Compound & Case & Theory & Remark & Electron affinity (EA) based on the bulk conduction band edge, averaged over the top and bottom surfaces [eV] \\
\hline
freestanding (111)-oriented monoclinic HfO$_{2}$ (P21/c) thin film with a thickness of 8 cation layers & adsorbate density 4 H$_{2}$O/49 Å² on each face & one-shot HSE06 on r²SCAN+rVV10 orbitals and geometries & not checked against measurements; sensitive to the arrangement of H; the k-mesh can miss a band edge & 1.30 \\